According to RPBE//r²SCAN+rVV10, the reaction O-W(NtBu)2(NMe2)* + H2O → O-W(NtBu)2(OH)* + HNMe2 (co-reactant's ligand exchange; following O-H* + W(NtBu)2(NMe2)2 → O-W(NtBu)2(NMe2)* + HNMe2; the grafted W is bonded to one O of the surface) on α-cristobalite SiO2(101) with single silanols (one OH per surface Si) at 4.9 per nm² (1.63 nm² cell) (remark: not checked against measurements) has an adsorption energy before reaction (negative if bound) of -0.29 eV, a reaction energy (from the separated reactants to the separated products) of -0.04 eV, a reaction energy (from the separated reactants to the separated products, at the best site found) of -0.41 eV, a reaction energy (from the separated reactants to the adsorbed products, before desorption) of -0.12 eV and a desorption energy of the gaseous product of 0.08 eV.
According to r²SCAN+rVV10, the reaction SbCl3(g) → SbCl2* + Cl* (dissociative adsorption) at the two atoms of one dimer (bare Si and bare Si) on Cl/Si(001)-(2×1), Cl-covered everywhere but the reaction site (2.36 nm² cell) (remark: not checked against measurements) has an adsorption energy before reaction (negative if bound) of -0.45 eV and a reaction energy (from the separated reactants to the product) of -2.62 eV.